1. α-quartz GeO2 (0001) surface, t_film = 5.7 Å: PBE calculated Eg 2.15 eV; vs observed: bulk GeO2 (hexagonal, quartz type, P3121): band gap 6.6 eV
2. tetragonal TaVO4 (I-4m2): r2SCAN+rVV10 calculated Eg 0.00 eV
3. cubic CaSO4 (110) surface (F-43m), t_film = 9.0 Å: HSE06@PBE calculated Eg 5.79 eV
4. monoclinic AlGa2BN2P2 (Pm): HSE06 (remark: doubtful) calculated Eg 0.85 eV
5. PtCuAl3 (P3m1), (11-20) surface, 6.3 Å film: PBEsol calculated Eg 0.00 eV
6. orthorhombic SrBaF2Cl2 (110) surface (Imma), t_film = 4.3 Å: PBE+D4 calculated Eg 5.53 eV
7. rutile HfO2 (001) surface (P42/mnm), t_film = 8.0 Å: HSE06@PBE calculated Eg 4.79 eV; vs observed: bulk HfO2 (monoclinic, P21/c): band gap 6.0 eV (approximate)
8. AlGaTeSe (P3m1): GW (G0W0 from PBE) calculated Eg 1.39 eV